Calculated properties

| crystal | symmetry | case | functional | remark | formation energy [eV atom⁻¹] | experimental value |
|---|---|---|---|---|---|---|
| HfAuGe | I4/mmm | - | PET-MAD-S 1.6 (machine-learned potential) | - | -0.46 | - |
| HfSi | Cmmm | started as Amm2 | PET-MAD-S 1.6 (machine-learned potential) | - | -0.44 | HfSi (Pnma): formation enthalpy -142 kJ/mol (298 K) |
| Al₃CuPtRu | Pmmm | - | PET-OMAD-S (machine-learned potential) | - | -0.34 | - |
| TiW3N2 | Imm2 | - | AM05 | - | -0.70 | - |
| ordered Sc₀.₇₅Ga₀.₁₂₅Al₀.₁₂₅N | P3m1 | - | DFT (PBE) | doubtful: it includes the strain energy of another functional's geometry | -1.51 | - |
| Ti2NbMoS8 | C2/m | - | DFT (PBE) | doubtful: it includes the strain energy of another functional's geometry | -1.01 | - |
| Zr2SeTe3 | P3m1 | - | DFT (PBEsol) | doubtful: it includes the strain energy of another functional's geometry | -0.88 | - |
| ordered Li₀.₅Na₀.₅TaO₃ | P4/mmm | - | DFT (PBE) | - | -2.62 | - |
| Pb₅Mg₃S₇Se | R3m | - | optB88-vdW | doubtful: it includes the strain energy of another functional's geometry | -1.06 | - |
| InGe | I4̄m2 | - | DFT (PBEsol) | - | 0.17 | - |
| Zr4TiN5 | R-3m | - | SevenNet-l3i5 (machine-learned potential) | - | -1.70 | - |
| TaW₂Si₃ | Cm | - | DFT (PBEsol) | - | -0.32 | - |